Crystal & Symmetry & Method & Result \\
\hline
Al$_{2}$Si$_{4}$O$_{10}$(O$_{2}$) & P$\bar{1}$ & r2SCAN+rVV10 & m$_{e}$* 11.00 m_e \\
Li$_{4}$Ta$_{3}$NbO$_{12}$ & R3 & DFT (r2SCAN) & Ta 5d PDOS per atom integrated over occupied states 2.3; occupied Ta 5d band center relative to the valence band maximum -3.38 eV; Nb 4d PDOS per atom integrated over occupied states 2.5; occupied Nb 4d band center relative to the valence band maximum -3.41 eV; O 2p PDOS per atom integrated over occupied states 5.0; occupied O 2p band center relative to the valence band maximum -1.94 eV \\